Within r2SCAN, tetragonal La₂Pt₃SnSi₄ (P4̄m2, #115) is found to have a unit-cell edge length a of 4.325 Å and a cell length c of 10.23 Å.
An In atom occupying a Ga lattice site (site 1 of 3) in tetragonal La₂Au₃ZnGa₄ (P4̄m2, #115) (site fraction 1/16) was studied in r2SCAN, where its energy of substitution equals 0.24 eV.